Computed values

| Formula | Space group | Functional | Remark | Result |
|---|---|---|---|---|
| titanium zinc silicide Ti<sub>6</sub>ZnSi | No. 200 | PET-OMAD-S (machine-learned potential) | without LO-TO splitting | highest-frequency Γ mode without LO–TO splitting 278 1/cm |
| Nb-Ni-Rh-Al compound NbNiRhAl<sub>3</sub> | No. 139 | HSE06 | - | calculated E<sub>g</sub> 0.00 eV |
| ordered Sn<sub>0.5</sub>Si<sub>0.5</sub>O<sub>2</sub> | No. 173 | optB88-vdW | - | mean atomic volume 19.0 A^3/atom |
| Ba4SiGeTe8 | Pm | r²SCAN | - | reciprocal of the direction-averaged inverse hole effective mass 0.389 m_e; ΔH<sub>mix</sub> relative to Ba<sub>2</sub>SiTe<sub>4</sub> (P21/m) and Ba<sub>2</sub>GeTe<sub>4</sub> (P21/m) 0.480 meV/atom |
| hafnium zirconium nitride HfZr<sub>2</sub>N | No. 5 | r²SCAN | - | mean atomic volume 18.0 A^3/atom |
| Na2H2ClF3 | Pm | PBEsol | doubtful | reciprocal of the direction-averaged inverse hole effective mass 1.811 m_e |
| Ba-Rh-Sn compound BaRh<sub>2</sub>Sn | No. 166 | optB88-vdW | - | formation energy from the elements -0.47 eV atom⁻¹ |
| AuCdCuGeS<sub>3</sub>Te | No. 1 | vdW-DF-C09 | doubtful: it includes the strain energy of another functional's geometry | ΔH<sub>mix</sub> relative to Cu<sub>2</sub>CdGeS<sub>3</sub>Te (Cm) and Au<sub>2</sub>CdGeS<sub>3</sub>Te (Cm) -0.917 meV/atom |